FeIn (P6/mmm, hexagonal), up-up-down spin configuration / DFT (PBEsol) / electronic DOS in a window of about ±0.2 eV centered on the Fermi energy: 1.540 states/eV per atom / DOS spin polarization near EF: -1.31 % / highest spin moment of any atom: 1.864 Bohr magnetons / relative energy ΔE (FM start = 0): 253.1 meV per Fe atom